Simulation summary

interstitial H near the interface of SiO2 on relaxed Si0.25Ge0.75(001), in the Si0.25Ge0.75, 1.8 Å from interface 2, relaxed at charge +1 with bonds to 1 Ge + 1 Si and at charge -1 with bonds to 1 Si; HISS (remark: one site in one model; shallow levels aren't counted); energetically favoured charge state with EF at the top of the Si0.25Ge0.75 valence band 1 e; stable charge state for the Fermi level at the Si0.25Ge0.75 conduction band minimum -1 e